At the r2SCAN+rVV10 level, tetragonal Sc$_2$Ba$_3$S$_6$ (I4/mmm) (remark: without LO-TO splitting) shows a maximum zone-center phonon frequency (no LO-TO splitting) of 413 1/cm.

According to r2SCAN+rVV10, LaBi5O9 (Cm) (remark: has imaginary modes; without LO-TO splitting) has a maximum zone-center phonon frequency (no LO-TO splitting) of 608 1/cm.